First-principles data

Ga6SnO10F2 (#8) by G₀W₀@r2SCAN (with r2SCAN's spin-orbit coupling added) -> minimum vertical band gap from one-shot GW with spin-orbit coupling 4.65 eV, calculated ΔEg (direct minus fundamental, SOC-corrected G0W0) 0.04 eV
Cd4BeS5 (#82) by G₀W₀@r2SCAN (with r2SCAN's spin-orbit coupling added) -> minimum vertical band gap from one-shot GW with spin-orbit coupling 2.90 eV, calculated ΔEg (direct minus fundamental, SOC-corrected G0W0) 0.00 eV